At the r2SCAN meta-GGA level, Sn₇Cu₂Ca₆ in No. 12 shows a field gradient Vzz (Cu) of -2.93 ×10²¹ V/m², a field gradient's asymmetry (Cu) of 0.27, a quadrupole coupling size (Cu) of 15.6 MHz and a highest NQR line (Cu) of 7.87 MHz. According to r2SCAN meta-GGA, Zr₃GeC in No. 63 has a computed band gap of 0.00 eV. According to r2SCAN meta-GGA, Ir₂Ni₅Cr₂ in No. 2 has a computed band gap with spin-orbit coupling of 0.00 eV. According to r²SCAN+rVV10, UNdH₂Br₄ in No. 187 has a mean electron mass of 12.00 m_e. According to r²SCAN with spin–orbit coupling, In₆PtGe₂O₉ in No. 225 has a valence spin splitting of 0.00 meV, a valence spin splitting coefficient α of 0.00 eV Å, a conduction spin splitting of 0.00 meV and a conduction spin splitting coefficient α of 0.00 eV Å. At the HSE06 hybrid DFT level, strontium metaborate in No. 14 shows a computed band gap of 8.09 eV. According to r2SCAN meta-GGA, TiMn₂Sb in No. 225 has a magnetisation of 0.92 T and a spin polarisation at Fermi level of -16 %. According to r2SCAN meta-GGA, Al₃ZnHf₂ in No. 166 has a colour CIELAB (L*) of 80, a colour CIELAB (a*) of -1, a colour CIELAB (b*) of 2 and a colour CIELAB (C*) of 2.